First-principles data

| formula | space group | functional | nearest-neighbour bond length d(Rh–Sb) [Å] | nearest-neighbour bond length d(Er–Rh) [Å] |
|---|---|---|---|---|
| Rh7Er4Sb6 | #229 | r2SCAN | 2.69 | 3.07 |